Calculated properties

r²SCAN run on low-density a-InGaZnO₄ model with ρ = 5.24 g·cm⁻³, O atom (bonded to 1 In, 1 Ga and 1 Zn; 2.68 Å from the defect) at interstitial H (charge -1; as a hydroxyl; nearest metals Zn at 2.4 Å, In at 2.7 Å, Zn at 2.8 Å, In at 2.9 Å and In at 2.9 Å) (remark: such values missed their lab check; a learned potential made the glass; it may ionize in a larger cell; metals trap two of the electrons, and in HSE06 such forms are almost never as stable as charge +1) finished: quadrupole coupling C_Q of ¹⁷O = 4.88 MHz, field-gradient asymmetry η = 0.09